Simulation summary

We ran PBEsol on Ta in Im-3m and found that its lattice constant a is 3.279 Å. When it is measured, a = 3.3 Å (bcc, 298 K). When neutral N_i in hcp Pd (36-atom host supercell) is calculated with PBEsol (remark: doubtful), the density of states within about 0.4 eV of the Fermi level is 1.486 states/eV per atom. When neutral B_i in SnGe (tin germanide) in P-3m1, No. 164 (36-atom host supercell) is calculated with LDA, the density of states within about 0.4 eV of the Fermi level is 0.456 states/eV per atom. We ran AM05 on a (001)-oriented surface of V-Pt-Ni compound VPtNi in C2/c, No. 15 (10.7 Å thin film) and found that its density of states within about 0.2 eV of the Fermi level is 0.885 states/eV per atom. We ran PBE on Y2TaNbO8 (yttrium tantalum niobium oxide) in C2, No. 5 and found that its mean distance from Y to its 8 nearest neighbours is 2.376 Å. We ran WC on a (010)-oriented surface of SnSiO4 in P21212, No. 18 (9.8 Å thin film) (remark: doubtful: it includes the strain energy of another functional's geometry) and found that its surface energy is 1.3 J/m². We ran PBE on CaGaSi3 (calcium gallium silicide) in Fmm2, No. 42 and found that its formation energy is -0.1 eV per atom. We ran PBE0 on neutral V_Ga in InGaAlAs3 (indium gallium aluminum arsenide) in Imm2, No. 44 (30-atom host supercell) and found that its net spin moment of the cell is 3 μB and its largest spin moment on one atom is 0.252 μB. We ran MACE-MPA-0+D3(BJ) (machine-learned potential) on a free-standing 2D crystal of ZrSn2S6 (zirconium tin sulfide) in C2/m, No. 12 (1 ML) and found that its formation energy is -0.8 eV per atom. We ran r²SCAN on a (001)-oriented surface of ZrB12 (zirconium boride) in Fm-3m, No. 225 (3.7 Å thin film) and found that its density of states within about 0.2 eV of the Fermi level is 0.477 states/eV per atom. We ran MACE-MPA-0+D3(BJ) (machine-learned potential) on MgSiO3 in C2/m, No. 12 and found that its bulk modulus is 182 GPa. As measured, MgSiO3 (perovskite (GdFeO3 type), Pnma) has a bulk modulus of 246.4 GPa (Hill average). When the (100) surface of ZrCuSiP in P4/nmm (3.6 Å film) is calculated with PET-OMat-S (machine-learned potential), the surface energy is 1.5 J/m².